Mo2CrN3 [R-3c] by DFT-PBE (remark: doubtful: it includes the strain energy of another functional's geometry) → formation energy -0.41 eV per atom